Calculated properties

Crystal & Case & Method & Remark & ¹⁷O quadrupolar coupling constant C_Q [MHz] & Electric field gradient asymmetry parameter \\
\hline
a-InGaZnO$_4$ & O atom (neighbours Ga at 1.93 Å (which has 4 O), In at 2.16 Å (5 O), In at 2.17 Å (6 O), In at 2.34 Å (6 O); 2.5 Å from the defect) at an O vacancy (charge 0; the missing O was bonded to 3 In and 1 Ga; nearest metals In at 1.8 Å, In at 2.0 Å, In at 2.2 Å, Ga at 2.4 Å and Ga at 3.3 Å) & DFT (r2SCAN) & such values missed their lab check; a learned potential made the glass; the sign means little, as η is near 1 & 3.18 & 0.97 \\